Computed values

aqueous [Hf(SO3)(OH)2(H2O)3] complex, pentagonal bipyramidal, singlet, ligand bound by 2 O; ligand, in any protonation state: sulfite / B3LYP-D4/C-PCM with 12 explicit outer waters / avg. d(Hf–O_ligand) 2.247 angstrom / d_avg(Hf–OH) 2.040 angstrom / mean bond length ⟨Hf–O_w⟩ 2.248 angstrom / number of hydrogen bonds donated to outer-sphere water molecules 6 / no. of H-bonds accepted from outer H₂O 7